{"compound": "AuRh2Se4", "space_group": "Fd-3m, cubic", "method": "r2SCAN meta-GGA", "mean atomic volume [Å³ per atom]": 20.9}
{"compound": "Zr2ZnN", "space_group": "R-3m, rhombohedral", "method": "r2SCAN meta-GGA", "shortest Zr–N bond length [angstrom]": 2.27, "shortest Zr–Zn bond length [angstrom]": 2.90}
{"compound": "BaSrAl4", "space_group": "Imm2, orthorhombic", "method": "r2SCAN meta-GGA", "remark": "metallic, and in good metals electrons carry most of the heat", "electronic thermal conductivity at 300 K from the Wiedemann–Franz law (PBEsol) [W/mK]": 25, "bulk modulus divided by modulus of rigidity": 1.21, "speed of longitudinal sound waves [km s⁻¹]": 5.03, "transverse elastic wave velocity vt [km s⁻¹]": 3.16, "mean sound speed [km s⁻¹]": 3.48, "TD [K]": 348, "minimum lattice thermal conductivity κ_min [W/mK]": 0.71}
{"compound": "Ba2LaIrO6", "space_group": "Fm-3m", "method": "r2SCAN meta-GGA", "shortest Ir–O bond length [angstrom]": 1.96, "shortest La–O bond length [angstrom]": 2.33, "shortest Ba–O bond length [angstrom]": 3.04}
{"compound": "Mg2V3O8", "space_group": "C2/m, monoclinic", "method": "HSE06 hybrid DFT", "theoretical band-gap energy [eV]": 2.33}
{"compound": "Mg2RhIrSn4", "space_group": "Amm2, orthorhombic", "system": "tin-119 Mössbauer spectra", "method": "r2SCAN meta-GGA", "mean isomer shift δ with respect to CaSnO3 or SnO2 [mm/s]": 1.75}
{"compound": "TlAlSe2", "space_group": "I4/mcm", "method": "r²SCAN+rVV10", "Tl 6s orbital occupancy per atom": 1.8, "thallium 6s band centre (filled states only, valence band top at zero) [eV]": -4.45, "Tl 6p orbital occupancy per atom": 1.0, "Al 3p orbital occupancy per atom": 1.6, "Se 4p orbital occupancy per atom": 4.6, "selenium 4p band centre (filled states only, valence band top at zero) [eV]": -2.25}
{"compound": "Y2PdCu4Ga3", "space_group": "P-4m2, tetragonal", "method": "r2SCAN meta-GGA", "shortest Cu–Ga bond length [angstrom]": 2.37, "shortest Pd–Cu bond length [angstrom]": 2.51, "shortest Y–Cu bond length [angstrom]": 3.07}
{"compound": "cerium pentaphosphate", "space_group": "Pmna, orthorhombic", "method": "r²SCAN+U", "saturation magnetization [T]": 0.044}
{"compound": "Na3Ba(O2)4", "space_group": "I4/mmm", "method": "r2SCAN meta-GGA", "O–O nearest-neighbor distance [angstrom]": 1.37, "shortest Na–O bond length [angstrom]": 2.35, "shortest Ba–O bond length [angstrom]": 2.74}
{"compound": "TiGa3", "space_group": "Pm-3m, cubic", "method": "r2SCAN meta-GGA", "absorption cross section per unit volume of a small sphere in water from 400 to 700 nm [μm²/μm³]": 13, "absorption cross section per unit volume of a small sphere in water from 700 to 1350 nm [μm²/μm³]": 6.1}
{"compound": "Ca6As2PS", "space_group": "P2_1/c, monoclinic", "method": "r²SCAN+rVV10", "principal EFG component Vzz at the S site [×10²¹ V/m²]": -2.28, "asymmetry parameter of the electric field gradient at S": 0.74, "magnitude of CQ(S) [MHz]": 3.83, "highest nuclear quadrupole resonance frequency of sulfur [MHz]": 2.08}
{"compound": "Ca2Co12Si7", "space_group": "P-6, hexagonal", "method": "r2SCAN meta-GGA", "shortest Co–Si bond length [angstrom]": 2.17, "shortest Ca–Si bond length [angstrom]": 2.93}
{"compound": "CsKCaI4", "space_group": "I4mm, tetragonal", "method": "r²SCAN + spin-orbit coupling", "hole-band spin splitting [meV]": 8, "linear-in-k valence-band spin-splitting parameter [eV Å]": 0.09, "conduction-electron spin splitting [meV]": 0.00}
{"compound": "Ba3Fe2HfO8", "space_group": "P-3m1, trigonal", "method": "r²SCAN+U shifted to the HSE06 gap", "static index of refraction (electronic only)": 1.97, "high-frequency dielectric constant ε∞": 3.88, "index of refraction n for 589 nm light": 2.02, "zero-frequency electronic birefringence Δn(0)": 0.130, "refractive-index anisotropy at 589 nm": 0.144, "Abbe value": 27}
{"compound": "NiInGa2", "space_group": "Cmcm, orthorhombic", "method": "r2SCAN meta-GGA", "⟨V_Bader⟩(Ni) [Å^3]": 14.3, "⟨V_Bader⟩(In) [Å^3]": 18.6, "⟨V_Bader⟩(Ga) [Å^3]": 16.1}
{"compound": "C26H22N4O6", "space_group": "P-1", "method": "r²SCAN+rVV10", "me* (DOS) [m_0]": 6.4, "effective density of states in the conduction band at 300 K [per cm³]": 4.1e+20, "energy difference between the first and second conduction bands [eV]": 0.03, "mdh* [m_0]": 20, "effective density of states in the valence band at 300 K [per cm³]": 2.2e+21, "energy separation ΔE to the next valence band [eV]": 0.12}
{"compound": "ScCoGa2", "space_group": "Pnma, orthorhombic", "method": "r2SCAN meta-GGA", "ΔEf [eV/atom]": -0.48}
{"compound": "BaNi4Sb12", "space_group": "Im-3, cubic", "method": "r2SCAN meta-GGA", "principal EFG component Vzz at the Ba site [×10²¹ V/m²]": 0.00, "principal EFG component Vzz at the Ni site [×10²¹ V/m²]": -0.61, "asymmetry parameter of the electric field gradient at Ni": 0.00, "magnitude of CQ(Ni) [MHz]": 2.39, "highest nuclear quadrupole resonance frequency of nickel [MHz]": 1.19, "principal EFG component Vzz at the Sb site [×10²¹ V/m²]": -8.81}
{"compound": "indium monotelluride", "space_group": "R-3m, rhombohedral", "method": "r²SCAN+rVV10", "principal EFG component Vzz at the In site [×10²¹ V/m²]": -11.8, "asymmetry parameter of the electric field gradient at In": 0.00, "magnitude of CQ(In) [MHz]": 221, "highest nuclear quadrupole resonance frequency of indium [MHz]": 36.8, "principal EFG component Vzz at the Te site [×10²¹ V/m²]": -12.6, "asymmetry parameter of the electric field gradient at Te": 0.00}
{"compound": "Au3InSn2", "space_group": "I4/mmm", "method": "r2SCAN meta-GGA", "CIE L*": 94, "a*": -1, "CIE 1976 b* coordinate": 0.00, "metric chroma C*ab": 1}
{"compound": "SmAuAs2", "space_group": "Pnma, orthorhombic", "method": "r2SCAN meta-GGA", "avg. Im ε_inter for λ from 800 to 2500 nm": 18}
{"compound": "CrRu4Al3", "space_group": "P4/mmm, tetragonal", "method": "r2SCAN meta-GGA", "theoretical band-gap energy [eV]": 0.00}
{"compound": "La3GaCrS7", "space_group": "P63", "method": "r2SCAN meta-GGA", "magnitude of CQ(Ga) [MHz]": 5.50, "highest nuclear quadrupole resonance frequency of gallium [MHz]": 2.75, "principal EFG component Vzz at the Cr site [×10²¹ V/m²]": 0.86, "asymmetry parameter of the electric field gradient at Cr": 0.00, "magnitude of CQ(Cr) [MHz]": 3.12, "highest nuclear quadrupole resonance frequency of chromium [MHz]": 1.56}